DFT results

## AlAs(001) with a TiB overlayer
r2SCAN meta-GGA results
interfacial energy: 1.39 J/m2

## Si(111) with a PtSb overlayer
r2SCAN meta-GGA results
interfacial energy: -0.23 J/m2

## SiGe(110) with a PdH overlayer
r2SCAN meta-GGA results
interfacial energy: -0.83 J/m2

## Si(111) with a ScGa3 overlayer
r2SCAN meta-GGA results
interfacial energy: 0.74 J/m2

## diamond(100) with a C49-TiSi2 overlayer
r2SCAN meta-GGA results
interfacial energy: 3.32 J/m2

## CdS(0001) with a ZrNi2Ga overlayer
r2SCAN meta-GGA results
interfacial energy: -1.27 J/m2

## Cu on AlSb(001)
r2SCAN meta-GGA results
interfacial energy: 0.83 J/m2

## Si(110) with a V5Si3 overlayer, with segregated P
r2SCAN meta-GGA results
interfacial energy: 1.26 J/m2

## InP(110) with a Tl overlayer
r2SCAN meta-GGA results
interfacial energy: 0.59 J/m2

## Mo3Si on Si(110), with segregated Be
r2SCAN meta-GGA results
interfacial energy: 1.19 J/m2

## Pt3Si on AlGaN2(10-10)
r2SCAN meta-GGA results
interfacial energy: 1.16 J/m2

## Ge(110) with a LaRu2 overlayer
r2SCAN meta-GGA results
interfacial energy: -1.79 J/m2